Calculated properties

Crystal & Symmetry & Case & Theory & Result \\
\hline
Sc₂InAlN₄ & Cmmm & - & DFT-PBE & distance from indium to the furthest atom in its first coordination sphere 2.351 Å \\
Cu2InAlO4 & Imm2 & -3% biaxial strain in the (100) plane & DFT-PBEsol & distance from indium to the furthest atom in its first coordination sphere 2.141 Å; out-of-plane strain normal to (100) 2.976 % \\